With OFR2, we obtain for Ru$_{2}$P$_{3}$N (Pm) a ΔH$_{f}$ of -0.33 eV atom⁻¹.
Calculations on a Sb-for-Sn substitution (Sb$_{\mathrm{Sn}}$) in GeSiCSn (Pmc2$_{1}$) (1 out of 8) with DFT-r2SCAN yield an electronic DOS in a window of about ±0.4 eV centered on the Fermi energy of 0.114 states/eV per atom.